Calculated properties

According to PET-MAD-S 1.6 (machine-learned potential), Pd₂Si₅GeP₄ in P1, triclinic has a transverse speed of sound in a polycrystal of 3.744 km/s and an elastic Debye temperature of 477.4 K.
At the DFT-LDA level, molybdenum at the zirconium position (Mo_{Zr}) in ZrRu₃C in Pm3̄m, cubic (1 in 8) shows a density of states within about 0.4 eV of the Fermi level of 0.391 states/eV per atom.
At the PET-OMat-S (machine-learned potential) level, La₁₂AsPS₁₀ in C2/m, monoclinic shows a transverse speed of sound in a polycrystal of 2.507 km/s and an elastic Debye temperature of 281.6 K.
According to r2SCAN meta-GGA, Pt₂Pd₃Zn₂ in C2/m, monoclinic has a lattice constant a of 8.827 Å, a lattice constant b of 3.940 Å, a lattice constant c of 5.883 Å, a density of 13.69 g/cm³, a mean distance to the nearest neighbour of 2.628 Å and a β of the conventional cell of 95.22 °.
At the r2SCAN meta-GGA level, a (101)-oriented Ca₃Ga₂O₆ surface in I4/mmm, tetragonal (7.4 Å film) shows an electron affinity of 3.1 eV.
According to DFT (PBEsol), a (0001)-oriented Fe₆Ga surface in R3̄m, rhombohedral (17.1 Å film) has a work function of 4.1 eV.
According to r2SCAN meta-GGA, a film, in (110) orientation, of MnAu₈Cu₂ (about 8 Å thick (on the ordered crystal's own axes)) has a net moment of 0.4 μB per atom.
According to WC, Co5Ni3Ag2 in P3m1 has a density of states within about 0.4 eV of the Fermi level of 1.004 states/eV per atom, a spin polarisation near the Fermi level of -64.98 % and a largest spin moment on one atom of 1.732 μB.